Simulation summary

## V7SiAl4C4 (P-3m1), middle pair
HSE results
density of states within about 0.4 eV of the Fermi level: 0.430 states/eV per atom

## hafnium carbide (Hf6C5) (No. 166), neutral hafnium vacancy (site 3 of 3), supercell size: 33 atoms
AM05 results
density of states within about 0.4 eV of the Fermi level: 0.331 states/eV per atom

## 1T-NbSe2
r2SCAN+rVV10 results
density of states within about 0.4 eV of the Fermi level: 0.541 states/eV per atom

## CaFe2Al3 (Cmcm), neutral Al vacancy (7-fold site), 24-atom cell
r²SCAN results
density of states within about 0.4 eV of the Fermi level: 0.587 states/eV per atom
spin polarisation near the Fermi level: -23.12 %
net spin moment of the cell: 16.75 μB
largest spin moment on one atom: 2.501 μB

## lanthanum hafnium rhodium germanide (La2HfRh4Ge3) (No. 115), neutral rhodium vacancy (site 1 of 3), supercell size: 30 atoms
HSE results
density of states within about 0.4 eV of the Fermi level: 0.431 states/eV per atom

## vanadium nickel silicide (VNiSi) (No. 156)
r2SCAN+rVV10 results
density of states within about 0.4 eV of the Fermi level: 0.565 states/eV per atom
spin polarisation near the Fermi level: 3.83 %
largest spin moment on one atom: 0.955 μB

## iron nickel boride (FeNiB) (No. 62), oxygen at the boron position, sublattice concentration 1/8
HSE results
density of states within about 0.4 eV of the Fermi level: 0.200 states/eV per atom
spin polarisation near the Fermi level: -15.35 %
net spin moment of the cell: 26.26 μB
largest spin moment on one atom: 3.257 μB

## lanthanum lead selenide (La5Pb3Se) (No. 193), neutral lead vacancy, supercell size: 36 atoms
optB88-vdW results
density of states within about 0.4 eV of the Fermi level: 0.862 states/eV per atom

## Ti-Zn-Bi compound Ti6ZnBi (No. 200), neutral bismuth-on-zinc antisite, supercell size: 32 atoms
HSE results
density of states within about 0.4 eV of the Fermi level: 1.041 states/eV per atom

## MgScCuZn (F-43m), neutral Mg-on-Cu antisite, 32-atom cell
GGA-PBEsol results
density of states within about 0.4 eV of the Fermi level: 0.478 states/eV per atom

## Ag-Cu-In compound Ag4CuIn (No. 8), neutral indium vacancy (12-fold site), supercell size: 36 atoms
HSE results
density of states within about 0.4 eV of the Fermi level: 0.238 states/eV per atom

## Co-Ni-Al compound Co4Ni2Al9 (No. 146)
r²SCAN results
density of states within about 0.4 eV of the Fermi level: 0.607 states/eV per atom
energy of mixing from Co2Al3 and Ni2Al3 in the P-3m1 structure: -2.634 meV/atom

## WCo2Ni (P4/mmm), neutral W-on-Ni antisite, 32-atom cell
r²SCAN results
density of states within about 0.4 eV of the Fermi level: 0.778 states/eV per atom

## barium palladium copper phosphide (BaPdCu5P2) (No. 123), neutral phosphorus-on-palladium antisite, supercell size: 36 atoms
r²SCAN results
density of states within about 0.4 eV of the Fermi level: 0.366 states/eV per atom

## tin germanide (Sn2Ge3) (No. 8), silicon at the tin position (next to 3 Ge and 1 Sn), sublattice concentration 1/12
HISS results
density of states within about 0.4 eV of the Fermi level: 0.019 states/eV per atom

## La-Ru-Co-Ga compound La2Ru3CoGa4 (No. 21)
HSE results
remark: doubtful: the average over energy may be far from the value at the Fermi level itself, and can even change the other way
density of states within about 0.4 eV of the Fermi level: 0.346 states/eV per atom

## cesium silver lead chloride (Cs2AgPbCl6) (No. 87)
GGA-PBEsol results
density of states within about 0.4 eV of the Fermi level: 0.151 states/eV per atom

## Ti3AsSe3 (No. 176)
DFT-LDA results
density of states within about 0.4 eV of the Fermi level: 0.692 states/eV per atom

## Ni6InSn (P-6m2)
mTASK results
density of states within about 0.4 eV of the Fermi level: 0.942 states/eV per atom

## Sr-Ag-In-Ga compound SrAg2InGa (No. 44), neutral strontium vacancy, supercell size: 25 atoms
HSE results
density of states within about 0.4 eV of the Fermi level: 0.373 states/eV per atom

## 1T-PdTe2, silver at the palladium position, sublattice concentration 1/9
MGGAC results
density of states within about 0.4 eV of the Fermi level: 0.453 states/eV per atom

## La4SbTe7 (No. 115), neutral tellurium vacancy (site 5 of 5), supercell size: 24 atoms
r²SCAN results
density of states within about 0.4 eV of the Fermi level: 0.296 states/eV per atom

## AlB2-type VB2 (No. 191)
HSE results
density of states within about 0.4 eV of the Fermi level: 0.297 states/eV per atom

## platinum palladium silicide (PtPdSi) (No. 129), neutral platinum-on-palladium antisite, supercell size: 24 atoms
optB88-vdW results
density of states within about 0.4 eV of the Fermi level: 0.215 states/eV per atom